Calculated properties

Compound, Space group, Theory, Remark, Result
monoclinic Ti2GaSi, "P2_1/m, No. 11", r2SCAN, -, electronic density of states at the Fermi level N(EF) 0.50 per eV per atom
monoclinic Na3Sn2TaSe6, "C2/m, No. 12", HSE06, -, calculated minimum direct band gap 0.63 eV; bandgap calculated with spin–orbit coupling (SOC) 0.55 eV; calculated spin-orbit-corrected direct band-gap energy 0.59 eV
triclinic Nd5Co2O12, "P1, No. 1", HSE06, 4f moments left out, size of the largest magnetic moment inside any cobalt atomic sphere 1.77 Bohr magnetons; size of the largest magnetic moment inside any oxygen atomic sphere 0.12 Bohr magnetons
Ba3Ru2TaO9, P63/mmc, HSE06, -, size of the largest magnetic moment inside any ruthenium atomic sphere 0.82 Bohr magnetons; size of the largest magnetic moment inside any oxygen atomic sphere 0.10 Bohr magnetons